surface reaction SiH₃Cl_ad → SiH₃_ad + Cl_ad on Si-terminated TaSi₂(101̄2) in the presence of 6.5 coadsorbed I per nm², A = 1.53 nm² | rev-vdW-DF2 (remark: the barrier may be far too high, as the path may not begin at the reactant's lowest pose; the surface itself rearranges; the search may have missed a lower arrangement of the layer) | Si-Cl distance in the transition state (breaking bond) 2.66 Å | magnitude of the transition state's imaginary frequency (rigid slab) 110 cm-1 | net Bader charge on the adsorbate in the transition state -0.72 e | zero-point correction to the forward barrier -0.03 eV